Computed values

* rutile TiO2 with 2 Sc_Ti and 1 V_O per 8-f.u. cell, min-energy config. found, (110) film, 0% biaxial strain, SG Imm2: r²SCAN+rVV10 (remark: not checked against measurements; for one orientation of the dopants) proportion of the valence band edge derived from oxygen states 0.99, Ti weight at the conduction band minimum (CBM) 0.90, O weight at the conduction band minimum (CBM) 0.08